First-principles data

crystal	case	method	remark	distance between the projectile and the closest atom at time 1.2 fs [Å]	distance between the projectile and the closest atom at time 7.1 fs [Å]	distance between the projectile and the closest atom at time 13 fs [Å]	distance between the projectile and the closest atom at time 20.4 fs [Å]	distance between the projectile and the closest atom at time 30.6 fs [Å]	distance between the projectile and the closest atom at time 52.7 fs [Å]
initially clean buckled-dimer Si(100)-p(2×2) with 8.5 F atoms added per nm²	one impact of a neutral 25 eV Ar atom, θ = 0°, impact point 0.1 Å from the uppermost Si atom, impact parameter 0.78 Å to an F at +1.4 Å and 0.10 Å to an Si at 0 Å relative to the top, Ts = 0 K, depth positive below the highest host atom, negative above	r²SCAN molecular dynamics	one trajectory, not a mean	3.22	2.59	2.01	1.63	1.95	2.21